First-principles data

At the LC-ωPBE-D3(BJ)/SMD//B3LYP-D4 with no outer waters level, the aqueous conversion of [Pb(C3H2O4)(OH)(H2O)2]⁻ (distorted seesaw, singlet, ligand bound by 1 carboxyl O) to [Pb(C3H2O4)(OH)(H2O)]⁻ (trigonal pyramidal, singlet, ligand bound by 1 carboxyl O) (balanced by liquid water; ligand, in any protonation state: malonate) (remark: not checked against measurements) shows a ΔG⦵ at 25 °C of -3.3 kJ mol⁻¹. According to r²SCAN on r²SCAN+rVV10 geometries, a Si atom (in Cl3Si; bonded to 3 Cl, and to S of the surface) of reacted SiCl4 (split into Cl3Si (on S and Zn) and Cl (on Zn)) on bare zinc-blende ZnS(110) (coverage 0.82 per nm²) (remark: other products may be lower) has a ground-state partial charge on Si from Bader analysis of 2.78 e, a Bader charge on Si in the core-hole state, including the charge of the hole of 1.90 e and a Bader electrons gained by the adsorbate upon core-hole creation (overestimates the charge transfer) of 0.89. At the LDA level, P42/nmc tetragonal Hf₀.₂₅Zr₀.₇₅O₂, Mg on 3.12% of cation sites, compensating O vacancies on 1.56% of O sites (fully relaxed, single Zr₂₄Hf₇MgO₆₃ SQS) (remark: not checked against measurements) shows a shortest pseudocubic lattice parameter of 5.023 Å, an intermediate axis length of the pseudocubic unit cell of 5.023 Å and a longest pseudocubic lattice constant of 5.095 Å. According to r2SCAN, aluminum arsenide [F-43m] (under (110)[1-10] shear, all other stress components relaxed) has a length of the most stretched Al–As bond at 38.5% shear strain of 2.498 Å, a length of the most stretched Al–As bond at 42% shear strain of 2.503 Å, a length of the most stretched Al–As bond at 45.5% shear strain of 2.509 Å, a length of the most stretched Al–As bond at 49% shear strain of 2.514 Å and a length of the most stretched Al–As bond at 52.5% shear strain of 2.519 Å. At the LDA level, polar o-HfO₂ co-doped on the cation sublattice with Ba (3.12%) and Ta (6.25%) (fully relaxed, one Hf₂₉Ta₂BaO₆₄ special quasirandom structure (SQS), single-domain, x_1 along the long axis and x_3 along P, with P referenced to fluorite) (remark: not checked against measurements) shows an elastic stiffness C44 of 92 GPa, an elastic stiffness C55 of 96 GPa and an elastic stiffness C66 of 134 GPa. At the r²SCAN with a full core hole level, an O atom (neighbours Ga at 1.87 Å (which has 4 O), Ga at 1.88 Å (4 O), Ga at 1.92 Å (4 O); 2.9 Å from the defect) at an O vacancy (charge 0; the missing O was bonded to 1 In and 2 Ga; nearest metals Ga at 1.6 Å, In at 1.7 Å, Ga at 2.8 Å, Ga at 3.2 Å and Ga at 3.6 Å) in a-In–Ga–Zn–O with cation ratio In:Ga:Zn = 2:3:1 (1 eV smearing, energy calibration from the experimental ZnO peak position) (remark: not checked against measurements; a learned potential made the glass; includes a lasting rearrangement of the glass) shows an O K-edge σ_abs at peak 1 of 2 of 1.52 Mb and an absolute height of the 2nd of 2 peaks in the oxygen K-edge absorption spectrum of 1.05 Mb. According to LDA, a parallel bilayer of CdI2-type ZnBr2 on GaSe in AbbA BcA stacking (sites labeled bottom to top, uppercase for anions and lowercase for cations, strained to the same lattice parameter) (remark: not checked against measurements) has an E_VBM − E_vac (top side) of -5.899 eV and a conduction band edge with respect to the vacuum level above the slab of -3.878 eV. According to r2SCAN, a Ga atom (with a share of the trapped electrons; neighbours O at 1.86, 1.89 and 1.95 Å; nearest metal In at 2.95 Å; 1.62 Å from the defect) at an O vacancy (charge 0; the missing O was bonded to 2 In and 1 Ga; nearest metals Ga at 1.6 Å, In at 2.0 Å, In at 2.3 Å, In at 3.6 Å and In at 3.7 Å) in amorphous In-Ga oxide (In:Ga = 1:1) (remark: such values missed their lab check; a learned potential made the glass) has a C_Q(⁷¹Ga) of -16.4 MHz and an asymmetry parameter η of the electric field gradient tensor of 0.70. At the r²SCAN ΔSCF on r²SCAN+rVV10 geometries level, a Cl atom (bonded to Ga of the surface) of reacted SiH2Cl2 (split into ClH2Si (on As) and Cl (on Ga)) on pristine In₀.₅Ga₀.₅As (110) facet (surface concentration Γ = 0.69 nm⁻²) (remark: not checked against measurements; the alloy is an ordered stand-in; other products may be lower) shows a Cl 2p3/2 XPS chemical shift referenced to the Cl atom bonded to Si in the free SiH₂Cl₂ molecule of -3.67 eV, an initial-state contribution to the Cl 2p3/2 core-level shift relative to Cl bonded to Si in gas-phase SiH₂Cl₂ of -1.31 eV and an electronic relaxation part of the chlorine 2p3/2 XPS shift, referenced to Cl attached to Si in SiH₂Cl₂ vapour of -2.36 eV. At the r²SCAN on HSE06 geometries level, Hᵢ–S_C in cubic diamond (carbon) (charge 0, spin 1/2, about Cs symmetry, nucleus: C with 4 C at 1.54 to 1.57 Å, 2.8 Å from the atom with the most spin) (remark: in a test radical the isotropic part was over 25% off the all-electron value) shows a ¹³C Fermi contact term a of 19.0 MHz and an anisotropic ¹³C HFC A_aniso (A∥ = A_iso + 2A_aniso) of 0.53 MHz. At the r²SCAN+rVV10 level, polar orthorhombic (Pca21) ZrO2 with Sr on 6.25% of the cation sites and compensating vacancies on 3.12% of the O sites (clamped to the polar phase's (001) plane at -2% biaxial strain, in its own lowest orientation, one quasi-random Zr30Sr2O62 cell) shows an average volume per cation of 34.25 Å^3 and an average in-plane stress (positive = tensile, negative = compressive) of -1.4 GPa. At the rev-vdW-DF2 level, an ordered monolayer of the phosphonic acid C10H6F17O3P (R-PO(OH)2 → RPO3H* + ½ H2, R = 1H,1H,2H,2H-perfluorodecyl) on bare Al(111) (3.63 molecules per nm², 1 per cell) shows a count of tail torsion angles in the gauche state of 0 per cell, a mean number of surface anchoring bonds of 2 per molecule and a bond length ⟨r(O_mol–Al_surf)⟩ of 1.91 Å. According to r²SCAN+rVV10, the band of the Si-O stretch of O bonded to La and Si (mixed with the antisymmetric Si-O stretch of O bonded to La and two Si; one mode per cell) at the reacting site before the step La-O-H* + Hf(NMe2)4 → La-O-Hf(NMe2)3* + HNMe2 (earlier: LaCp3 binds at O-H and loses Cp as CpH, then H2O replaces the grafted group's Cp with OH, releasing CpH (twice)) on α-cristobalite SiO₂(101) slab bearing 4.9 single silanols (≡Si-OH) per square nanometer of surface (slab model with a cell area of 1.6 nm²) (remark: not checked against measurements; other bonds also changed, which the equation doesn't show) has an infrared intensity per cell for polarization perpendicular to the surface of 110 km/mol. According to r2SCAN, hcp-Ru STGB (10-12)[1-210] with Hf solute (on the Ru site under the strongest compression, 1 solute/0.69 nm²) (remark: this method missed its lab check) has a segregation energy from substitutional solution in bulk ruthenium (negative when the solute is bound) of 0.19 eV. According to HISS, a Si dangling bond (backed by three Si) near the interface of HfSiO4 on Si(001) (0.5 Å into the Si from interface 2, the lower (001) face of Si against HfSiO4, total charge 0, reaction: Si• + HF → Si-F + H) (remark: one path at one site in one model; the released atom ends up bonded, not free; not checked against measurements) has a forward activation energy of 1.65 eV, a reverse energy barrier of 1.83 eV and a reaction energy (negative = exothermic) of -0.19 eV. At the PBEsol ΔSCF on r²SCAN geometries level, Hᵢ–S_P in gallium(III) phosphide (charge 0, atom: S with 3 Ga at 2.37 Å, part of the defect) (remark: such values missed their lab check, which had only other elements; one k-point can split like atoms by about 0.3 eV) shows a S 2p binding energy minus that of sulfur substituting for phosphorus in charge state +1 of -0.75 eV. According to ωB97M-V//r²SCAN+rVV10, the etch step *Al + *OH + HF(g) + H2O(g) → *Al-F + H2O(g) + H2O(g) (HF turning OH into H2O, with H2O as the proton's relay) on hydroxylated (0001) face of α-phase Al₂O₃ carrying 15.3 × 10¹⁴ bridging OH/cm² (in-plane supercell area: 1.37 nm2) (remark: not checked against measurements; a lower path may exist; a surface atom is also pulled from its site) has an intrinsic barrier from the adsorbed state of 1.57 eV, a ΔE_TS (relative to the separated reactants) of 0.35 eV and a reverse reaction barrier with the products still adsorbed of 0.38 eV. According to rev-vdW-DF2, the reaction AlH3(N(CH3)3)* → AlH2(N(CH3)3)* + H* on Al-terminated Al3Ta(110) precovered with 5.7 I per nm² (periodic surface cell of 1.4 square nanometres) (remark: the layer rearranges into a higher form than its reference, and a lower one may exist) has a d(Al–H) at the transition state for the bond being cleaved of 2.47 Å, an imaginary frequency of the transition state (magnitude, rigid slab) of 272 1/cm, a net adsorbate charge at the transition state from Bader analysis of -0.11 e and a zero-point vibrational energy correction to the forward reaction barrier of -0.07 eV. At the LAK on r²SCAN geometries level, a Ga atom (with a share of the trapped electrons; neighbours O at 1.84, 1.91 and 2.11 Å; nearest metal Zn at 2.46 Å; 1.49 Å from the defect) at an O vacancy with one H 2.2 Å away (charge -1; as H on metal; the missing O was bonded to 1 In, 1 Ga and 2 Zn; the metals nearest to the vacant site are Zn at 1.4 Å, Ga at 1.5 Å, Zn at 2.0 Å, In at 2.4 Å and Zn at 3.4 Å) in a-In–Ga–Zn–O with cation ratio In:Ga:Zn = 4:2:3 (remark: such values missed their lab check; a learned potential made the glass; it may ionize in a larger cell; metals trap two of the electrons, and in HSE06 such forms are almost never as stable as charge +1) shows a C_Q(⁷¹Ga) of 33.9 MHz and an asymmetry parameter η of the electric field gradient tensor of 0.88. According to rev-vdW-DF2, atomic H on N-precovered Ir(111) (3.9 N/nm²) (periodic surface cell of 1.03 square nanometres) (remark: this method missed its lab check on clean surfaces) has a H₂(g)-referenced formation energy of -0.44 eV and a ΔE_ads relative to the clean surface (positive = weaker adsorption) of 0.06 eV. At the DD-PBE0 on HSE06 geometries level, Ni_Zn in zinc(II) oxide (defect charge 0, total spin 1, approximate point group Cs) shows a total spin population on the Ni atoms of 1.78 electrons, a total spin population on the O atoms of 0.21 electrons and a total spin population on the Zn atoms of 0.01 electrons. At the r²SCAN+rVV10 level, a wurtzite-structured Ga₀.₆₇Sc₀.₃₃N(0001) thin film with boron-terminated ZrB₂(0001) top and bottom electrodes shorted together (film 8 cation planes thick, ordered alloy with zigzag chains of the rarer cation, AlB₂-type ZrB₂ electrodes strained to fit it, ideal sharp interfaces, uniformly polarized single domain, first plane at the interface the polarization points away from) (remark: not checked against measurements) shows a mean Bader charge per cation in cation plane 7 of 1.69 e and a mean Bader charge per cation in cation plane 8 of 1.58 e. At the r2SCAN level, Liᵢ–As_N in gallium(III) nitride (charge +1, atom: Ga with 3 N at 1.89 to 1.99 Å, 1 As at 2.28 Å and 1 Li at 2.36 Å, 2.3 Å from the defect) shows a ground-state q_Bader(Ga) of 1.38 e and a shift in the QTAIM atomic charge of Ga from its value in the defect-free crystal of -0.23 e. According to r²SCAN ΔSCF on r²SCAN+rVV10 geometries, an N atom (in C6H18N3V; bonded to 2 C and V; one of 3 alike) of the adsorbed product of the step Si-H* + V(NMe2)4 → Si-V(NMe2)3* + HNMe2 on Si(100)-(2×1), with one H on each dimer atom (coverage 0.85 per nm²) (remark: its lab check passed, but had no case like this; the product may have lower forms) has a N 1s core ionization energy (relative to the vacuum level of the surface with no adsorbate, calibrated using one experimental peak) of 402.65 eV. According to r²SCAN+rVV10, a 2-atom Cu cluster on the clean TiSi₂ (C54) (001) surface (lowest-energy motif found, surface reactions not excluded) (remark: it reacts with the surface, and a lower structure may well be missing; the thin slab distorts; the surface is metastable, as it has a lower form) has a net atomic charge summed over the cluster, Bader method of -1.23 e and an E_adh, frozen free-cluster reference (positive = bound) of 7.65 eV. At the r2SCAN level, an In atom (bonded to 6 O; 3.98 Å from the defect) at an O vacancy (charge +2; the missing O was bonded to 2 In and 1 Zn; nearest metals In at 2.1 Å, Zn at 2.2 Å, In at 2.3 Å, Zn at 2.6 Å and Zn at 3.2 Å) in non-crystalline In-Zn oxide of metal composition In:Zn = 1:2 (remark: not checked against measurements; a learned potential made the glass; without the cell's charged background, about 0.2 eV higher per unit of positive charge; with the core hole its sign may differ) shows an initial-state chemical shift of the In 1s binding energy from its mean in the defect-free film of -0.27 eV and a ΔE_B(In 1s, initial state) with respect to the same site in the defect-free cell of -0.18 eV. According to transition-state theory with Eckart tunneling on ωB97M-V//ωB97X-D3(BJ), the gas-phase protolysis IrF6 + (CH3)2NNH2 → Ir(CH3N(CH3)NH)F5 + HF (remark: this method missed its lab check on rates; in ωB97M-V at 300 °C it's limited by collisions, so only an upper bound; needs a change of spin, so may be far slower; overstated, as the saddle lies below the reactants; strong spin-orbit coupling is left out) has a log10 P_rxn per collision at 100 °C, quartet path, k∞ limit of 0.0, a log10 P_rxn per collision at 200 °C, quartet path, k∞ limit of 0.0, a log10 P_rxn per collision at 300 °C, quartet path, k∞ limit of 0.0 and a log10 P_rxn per collision at 400 °C, quartet path, k∞ limit of 0.0. At the HSE06-D3(BJ)//r²SCAN+rVV10 level, the etch step (*N)SiF3 + HF(g) + H2O(g) → *NH + H2O(g) + SiF4(g) (HF breaking the last Si-N back bond, with H2O as the proton's relay; once the site has reacted with 2 HF) on amorphous Si₃N₄ surface with 4.3 F/nm² and 4.3 NH/nm² (Si site with initial Si-F bond lengths of 1.57, 1.57 and 1.58 Å and Si-N of 1.68 Å, cleavage of the 1.68 Å bond, 1.16 nm² surface cell) (remark: its edge-sharing tetrahedra may be unusually reactive; one patch of a glass that a learned potential made; one site of one small amorphous model; the reference surface relaxed to a lower form; the surface is metastable, as it has a lower form) shows a calculated thin-slab band gap including surface states after the reaction step and removal of any gaseous product of 5.07 eV, a slab HOMO energy vs. vacuum after reaction, with any gas-phase product removed of -6.39 eV and a position of the slab's lowest empty electronic level after the step and loss of any gaseous product (vacuum level set to zero) of -1.33 eV. According to rev-vdW-DF2, CH3C(O)CHCCH2 adsorbed on Al/Ru-terminated RuAl(110) (remark: this method missed its lab check on binding energies) has a harmonic-oscillator adsorption free energy at 10 Pa, 200 °C of -1.78 eV, a harmonic-oscillator adsorption free energy at 10 Pa, 300 °C of -1.46 eV and a harmonic-oscillator adsorption free energy at 10 Pa, 400 °C of -1.15 eV. At the ωB97X-D3(BJ) level, the gas-phase silylation YCl3 + SiH2Cl2 → Y(SiHCl2)Cl2 + HCl shows a new H–Cl bond length in the second product of 1.28 Å and a MBO of the newly formed H–Cl bond in product 2 of 0.99. At the ωB97M-V/SMD//B3LYP-D4 level, the aqueous cleavage of the Si-O bond of Si(OH)3-OB(OH)2 (a cluster model of borosilicate glass) by two HF (3 further explicit waters, etchant at 1 mol/L, its parts already together, associative path) (remark: this method missed its lab check) shows an electronic energy of the pre-reaction complex with respect to the separated reactants of -45.3 kJ mol⁻¹, an electronic energy change from the isolated reactants to the first TS (silicon–fluorine bond formation and 3 hydrogen transfers) of -13.2 kJ mol⁻¹, an electronic energy of adduct IM1 with respect to the separated reactants of -45.5 kJ mol⁻¹, an electronic energy change from the isolated reactants to transition state 2 (hydrogen transfer) of -29.8 kJ mol⁻¹, an electronic energy of the addition intermediate Int2 relative to the separated-reactant asymptote of -36.5 kJ mol⁻¹ and a third-step (Si–O bond scission) transition-state electronic energy relative to the reactants at infinite separation of -34.6 kJ mol⁻¹. According to RPBE ΔSCF on r²SCAN+rVV10 geometries, a C atom (bonded to 3 H and Si; one of 2 alike) of intact adsorbed SiH2Me2 on bare Cu(111) (coverage 1.14 per nm²) (remark: its lab check passed, but had no case like this) has an E_B(C 1s) (E_F = 0, calibrated to one experimental line) of 284.09 eV.